Task: estimate the rev-vdW-DF2 result for CuNCO (Pm, monoclinic).
Answer: lowest optical phonon at the zone centre (negative if imaginary) 45.85 cm⁻¹, onset of strong absorption (10 per μm) 1.971 eV, reflectance at 589 nm 29.43 %, refractive index at 589 nm 3.207, extinction coefficient at 589 nm 0.691 and refractive index at 193 nm 1.259